| Formula | Symmetry | System | Method | Remark | Result |
|---|---|---|---|---|---|
| C10H12N2O4 | P-1 | - | r2SCAN+D3(BJ) | - | hole effective mass m$_h$* harmonically averaged over directions 1.868 m_e |
| CdSnSTe | P2/m | - | AM05 | - | calculated bandgap 0.0 eV |
| InF$_3$ | R$\bar{3}$c, rhombohedral | (0001) in-plane biaxial strain of -3% | r²SCAN | - | average nearest-neighbor distance 2.082 Å; shortest center-to-vertex distance in the F coordination polyhedron 2.082 Å; longest F–X distance (X = first-shell neighbor) 2.082 Å; strain component in the direction normal to (0001) 2.188 % |
| Pt$_3$S$_3$TeSe$_2$ | Cm, monoclinic | (001) in-plane biaxial strain of +1.6% | PET-OMat-S (machine-learned potential) | doubtful: it relaxed to a cell whose proportions differ from the given one's by over 8% | mean atomic volume 23 Å3/atom |
| phenanthrene (C$_{14}$H$_{10}$) | - | at 3 GPa | PBEsol+D3(BJ) | - | hole effective mass m$_h$* harmonically averaged over directions 1.711 m_e |
| Y$_2$Sc$_2$InN$_5$ | C2, monoclinic | - | MACE-MPA-0 (machine-learned potential) | - | Hill-averaged shear modulus G$_H$ 118.5 GPa; aggregate Young's modulus Y (VRH) 290.2 GPa; maximum zone-centre phonon frequency ω$_{max}$ of the modelled cell 589.0 cm^-1; energy relative to the ordered Imm2 structure -14.14 meV atom⁻¹; Voigt-Reuss-Hill Poisson ratio ν$_{VRH}$ 0.224; speed of sound (longitudinal, polycrystalline) 7.626 km/s |
| HgZn3S3Te | R3m | +0.8% biaxial strain in the (0001) plane | r²SCAN | - | strain component in the direction normal to (0001) -0.508 % |
| Na$_2$ZrF$_6$ | P$\bar{3}$1m, trigonal | - | GGA-PBEsol | - | heat of formation -3.4 eV atom⁻¹ |
| SbNS$_2$Cl$_6$ | Immm, orthorhombic | - | SOGGA11-X | - | calculated direct gap E$_g$,dir 4.780 eV |
| RbIrPO$_6$ | P312, trigonal | - | OFR2 | - | near-Fermi-level density of states (DOS, window half-width ≈ 0.2 eV) 0.544 states/eV per atom; spin polarisation near the Fermi level 28.55 %; maximum local spin moment 0.600 μB |
| L12 Pd$_3$Sn | Pm$\bar{3}$m, cubic | - | LAK | - | heat of formation -0.4 eV atom⁻¹ |
| Co$_2$RuPd | P2$_1$/m, monoclinic | - | EV93 | - | near-Fermi-level density of states (DOS, window half-width ≈ 0.2 eV) 1.140 states/eV per atom; spin polarisation near the Fermi level -27.13 %; maximum local spin moment 1.837 μB |